A surface Ti atom (bonded to 5 N, and to O of the adsorbate; 0.1 Å below the adsorbate-free surface's top heavy atom; one of 2 alike) beside reacted hexafluoroacetylacetone (enol) (split into C5H2F5O2 (on Ti) and F (on Ti)) on pristine TiN(100) (0.86 nm⁻² coverage) was studied in r2SCAN on r2SCAN+rVV10 geometries (remark: other products may be lower), where its initial-state Bader charge of Ti (no core hole) equals 1.88 e, its Bader charge of Ti with the core hole (hole charge included) equals 1.50 e and its range of initial-state Ti 2p3/2 core-level shifts among like atoms (max − min) equals 0.33 eV.